Simulation summary

r2SCAN meta-GGA gives a Ga atom (neighbours O at 1.82, 1.84 and 1.87 Å; H at 1.59 Å; nearest metal In at 2.87 Å; 1.59 Å from the defect) at an O vacancy holding one H (charge -1; as H on metal; the missing O was bonded to 1 In, 2 Ga and 1 Zn; nearest metals Ga at 1.8 Å, Ga at 2.1 Å, In at 2.3 Å, Zn at 2.4 Å and In at 3.7 Å) in InGaZnO₄ in the amorphous phase (remark: not checked against measurements; a learned potential made the glass; metals trap two of the electrons, and in HSE06 such forms are almost never as stable as charge +1; without the cell's charged background, about 0.2 eV higher per unit of positive charge; with the core hole its sign may differ) an initial-state Ga 1s core-level shift (CLS) from the mean Ga binding energy in the defect-free film of -0.11 eV and a Ga 1s binding energy shift in the initial-state approximation, relative to the same atom without the defect of 0.07 eV.
r2SCAN meta-GGA gives a Ga atom (with a share of the trapped electrons; neighbours O at 1.89, 1.94 and 1.95 Å; nearest metal Ga at 2.37 Å; 3.26 Å from the defect) at interstitial H (charge -1; as a hydroxyl; nearest metals Ga at 2.4 Å, Ga at 2.7 Å, Ga at 2.8 Å, Ga at 2.9 Å and Ga at 3.1 Å) in Ga₂O₃ in the amorphous phase (remark: not checked against measurements; a learned potential made the glass; metals trap two of the electrons, and in HSE06 such forms are almost never as stable as charge +1; without the cell's charged background, about 0.2 eV higher per unit of positive charge; with the core hole its sign may differ) an initial-state Ga 1s core-level shift (CLS) from the mean Ga binding energy in the defect-free film of -0.15 eV and a Ga 1s binding energy shift in the initial-state approximation, relative to the same atom without the defect of -0.10 eV.